According to HSE06 hybrid DFT, Cr on Hf's site in HfZrO4 (space group Cmmm) has a distance between Cr and its nearest neighbor O in the -1 charge state of 2.04 Å, an off-center displacement of Cr (charge state -1) of 0.00 Å, a distance between Cr and its nearest neighbor O in the -2 charge state of 2.11 Å and an off-center displacement of Cr (charge state -2) of 0.00 Å.